Calculated properties

Compound; Case; Functional; Remark; out-of-plane IR intensity per cell [km/mol]
Q³ α-cristobalite SiO₂(101) surface (4.9 SiOH nm⁻²); "band of the Si-O stretch of OH bonded to Hf and Si (mixed with the motion of the slab's own bonds; one mode per cell) at the reacting site before the step O-HfCl3* + H2S → O-HfCl2(SH)* + HCl (earlier: HfCl4 binds at O-H and loses Cl as HCl), 1.6 nm² cell"; r2SCAN+rVV10; "not checked against measurements; less sure, as it couples to atoms that were held"; 49
Si(001)-(2×1) surface terminated with hydrogen except at the reaction site; band of the Ge-Si stretch of SiH3 bonded to Ge (one mode per cell) at the reacting site after the step SiH4(g) → SiH3* + H* (at the two atoms of one dimer (bare Ge and bare Ge)), 2.4 nm² cell; r2SCAN+rVV10; "not checked against measurements; this method's intensities are noisy on Si and Ge, and weak ones by twofold or more; the product may have lower forms"; 0.0
β-Si₃N₄(0001) surface terminated with 6.0 NH₂ and 6.0 NH per nm²; band of the N-H stretch of weakly hydrogen-bonded NH2 bonded to Hf and Si (one mode per cell) at the reacting site before the step N-HfCl3* + NH3 → N-HfCl2(NH2)* + HCl (earlier: HfCl4 binds at N-H and loses Cl as HCl), 1.5 nm² cell; r2SCAN+rVV10; not checked against measurements; 30